Simulation summary

monolayer GaSe-type AlSe on a polar monolayer of CuInP2Se6, √3×√3 on 1×1 cells, rotated by 30°, the polar layer strained to fit, the polar layer's dipole towards GaSe-type AlSe, which lies on its side with the Cu
functional: rev-vdW-DF2
remark: not checked against measurements
valence band maximum relative to the vacuum above: -5.656 eV
conduction band minimum relative to the vacuum above: -4.709 eV

a bilayer of HfSSe (S-Hf-Se from the bottom) on HfSSe (Se-Hf-S from the bottom) in AcB CaB stacking, sites lettered from the bottom, anions in capitals
functional: optB86b-vdW
remark: not checked against measurements
valence band maximum relative to the vacuum above: -5.857 eV
conduction band minimum relative to the vacuum above: -5.212 eV

antiparallel GaSe-type AlSe/HfSe2 heterobilayer (AlSe on top) in AbC/BaaB stacking, stacking listed bottom to top, anions in uppercase, layers strained to a common in-plane lattice constant
functional: LDA
remark: not checked against measurements
valence band maximum relative to the vacuum above: -5.586 eV
conduction band minimum relative to the vacuum above: -5.272 eV

a bilayer of GaSe-type GaInS2 (S-Ga-In-S from the bottom) on GaSe in AbbA CbbC stacking, sites lettered from the bottom, anions in capitals, strained to a common lattice
functional: HSE06 on r²SCAN+rVV10 geometries
remark: not checked against measurements
valence band maximum relative to the vacuum above (at 0.14 of the way from Γ to K): -6.553 eV
share of the valence band maximum on layer 1 from the bottom: 72 %
share of the valence band maximum on layer 2 from the bottom: 28 %
conduction band minimum relative to the vacuum above (at Γ): -4.315 eV
share of the conduction band minimum on layer 1 from the bottom: 10 %
share of the conduction band minimum on layer 2 from the bottom: 90 %